DFT results

clean rutile TiO2(110) surface, surface Ti atom (bonded to 5 O, and to N of the adsorbate; 1.0 Å below the adsorbate-free surface's top heavy atom) beside the adsorbed product of the step NH3 → NH2* + H* (NH3 dissociates at a bond to H), surface coverage 0.87 nm⁻² by r2SCAN on r2SCAN+rVV10 geometries (remark: the product may have lower forms; less sure, as electrons probably drifted into a level that the hole pulls down) → q_Bader(Ti) with the core hole (hole charge included) 2.07 e
bare, unpassivated (001) surface of the C54 polymorph of TiSi2, surface Ti atom (bonded to 8 Si, and to Cl and Mo of the adsorbate; level with the adsorbate-free surface's top heavy atom; one of 2 alike) beside reacted MoCl5 (split into Cl3Mo (on Si and Ti) and 2 × Cl (on Ti)), surface coverage 0.64 nm⁻² by r2SCAN on r2SCAN+rVV10 geometries (remark: the thin slab distorts; the surface is metastable, as it has a lower form; may be in another magnetic state; other products may be lower) → Q_Bader of Ti (ground state) 1.36 e, ground-state spin moment localized on Ti -0.07 Bohr magnetons